DFT results

Pt3TeSe5 in P3m1, biaxially strained by +0.8% in the (0001) plane by r²SCAN+D3(BJ) => volume 21 Å³/atom
Sn2BiPCl2, sheet by HSE06@PBE (remark: doubtful) => electron affinity 3.9 eV